Simulation summary

compound	space group	theory	modulus of rigidity [GPa]	elastic modulus [GPa]
spiroffite-type Co2Te3O8	-	r2SCAN+U	29	74
NbMnPd6	P4/mmm, #123	r2SCAN	72	190